Compound, System, Method, Remark, ¹⁷O quadrupole coupling constant (C_Q) [MHz]
a-InGaZnO4 obtained at a quenching rate of 3 K ps⁻¹, "O atom (bonded to 2 In, 1 Ga and 1 Zn at 1.90 to 2.23 Å), sample 3, generated by quenching, no defect introduced", r²SCAN with semicore states, such values missed their lab check; a learned potential made the glass, -2.85